{"formula": "Co1 F4 Na1", "sg": "P21/c, monoclinic", "xc": "r2SCAN+U", "crystal density [g cm⁻³]": 3.66, "E_hull (compound itself excluded from the hull) [meV per atom]": -31}
{"formula": "F4 Fe2 O1", "sg": "I222, orthorhombic", "xc": "r2SCAN+U", "crystal density [g cm⁻³]": 2.74}
{"formula": "BaMn2As2 (barium manganese arsenide)", "sg": "I4/mmm, tetragonal", "xc": "r2SCAN+rVV10", "crystal density [g cm⁻³]": 5.75, "atomisation energy per atom [eV/atom]": 4.05}
{"formula": "Ni1 Si1 W1", "sg": "Imma, orthorhombic", "xc": "r2SCAN", "crystal density [g cm⁻³]": 12.35, "E_hull (compound itself excluded from the hull) [meV per atom]": 27, "atomisation energy per atom [eV/atom]": 6.16, "total density of states (TDOS) at E_F [per eV per atom]": 0.51}
{"formula": "Al1 Sb1 Sr1 Te4", "sg": "Ama2, orthorhombic", "xc": "r2SCAN", "crystal density [g cm⁻³]": 4.85, "E_hull (compound itself excluded from the hull) [meV per atom]": 73, "atomisation energy per atom [eV/atom]": 3.20}
{"formula": "Ba2 Ca1 O6 Os1", "sg": "Fm-3m, cubic", "xc": "r2SCAN", "crystal density [g cm⁻³]": 6.82, "E_hull (compound itself excluded from the hull) [meV per atom]": -63, "atomisation energy per atom [eV/atom]": 5.67}
{"formula": "Br6 Fe1 Ru1", "sg": "C2/m, monoclinic", "xc": "PBE+U", "crystal density [g cm⁻³]": 3.70, "total density of states (TDOS) at E_F [per eV per atom]": 0.78}
{"formula": "ZrMn2Co2P2", "sg": "Pnnm", "xc": "r2SCAN", "crystal density [g cm⁻³]": 7.04, "atomisation energy per atom [eV/atom]": 4.78, "total density of states (TDOS) at E_F [per eV per atom]": 0.66}
{"formula": "Fe5Co2Ga", "sg": "P4/mmm", "xc": "r2SCAN", "crystal density [g cm⁻³]": 8.16, "E_hull (compound itself excluded from the hull) [meV per atom]": 69, "atomisation energy per atom [eV/atom]": 4.56, "total density of states (TDOS) at E_F [per eV per atom]": 0.63}
{"formula": "Ag1 K1 Se1", "sg": "P63/mmc, hexagonal", "xc": "r2SCAN+rVV10", "crystal density [g cm⁻³]": 4.73, "E_hull (compound itself excluded from the hull) [meV per atom]": -20, "atomisation energy per atom [eV/atom]": 3.07, "experimental value": "Ag1 K1 Se1 (PbFCl type, P4/nmm): density = 4.84 g/cm³ (X-ray density, X-ray diffraction)"}
{"formula": "Al(CN2)(NH2)", "sg": "I212121, orthorhombic", "xc": "PBE", "crystal density [g cm⁻³]": 1.21, "E_hull (compound itself excluded from the hull) [meV per atom]": 30, "atomisation energy per atom [eV/atom]": 5.01}
{"formula": "Al1 C1 Fe3", "sg": "R-3m, rhombohedral", "xc": "r2SCAN", "crystal density [g cm⁻³]": 6.18, "atomisation energy per atom [eV/atom]": 5.07, "total density of states (TDOS) at E_F [per eV per atom]": 0.64}